Calculated properties

BaCa6 (R-3) was studied in GGA-PBEsol, where its density of electronic states g(E) within roughly 0.2 eV on either side of the Fermi level equals 1.416 states/eV per atom.